amorphous-state HfF4, ligand transfer F* + AlCl(CH3)2 → Cl* + AlF(CH3)2, which hands Cl to a top Hf atom (originally bonded to 6 F), 1.39 nm² slab cell | r2SCAN+rVV10 (remark: one site of one small amorphous model) | length of the newly formed Cl-Hf bond in the product: 2.32 Å
bare a-HfO2 slab, ligand transfer O* + SOCl2 → O-SOCl* + Cl*, which hands Cl to a top Hf atom (originally bonded to 5 O), 1.19 nm² slab cell | r2SCAN+rVV10 (remark: one patch of a glass that a learned potential made) | length of the newly formed Cl-Hf bond in the product: 2.38 Å | length of the newly formed S-O bond in the product: 1.53 Å